Simulation summary

the reaction Al(CH3)3Cl* + Cu* → Al(CH3)2Cl* + Cu(CH3)* on Cu(111) was studied in harmonic transition-state theory on rev-vdW-DF2 (remark: this method missed its lab check on barriers; the saddle is only one stage's, and another may be higher; a lower minimum than the products' lies just after the saddle; DFT didn't follow the whole path), where its log10 of the backward rate constant in s⁻¹ (300 °C, per site at unit coverages) equals 7.1.

Within harmonic transition-state theory on r2SCAN+rVV10//rev-vdW-DF2, the elementary step Al(CH3)3Cl* + Ti(CH3)Cl2* → Ti(CH3)2Cl2* + Al(CH3)2Cl* on Al-terminated Al3Ti(110) (remark: the same calculation in rev-vdW-DF2 missed its lab check on barriers; an adsorbate has partly split; the saddle is only one stage's, and another may be higher; DFT didn't follow the whole path) is found to have a log10 of the backward rate constant in s⁻¹ (300 °C, per site at unit coverages) of 5.7.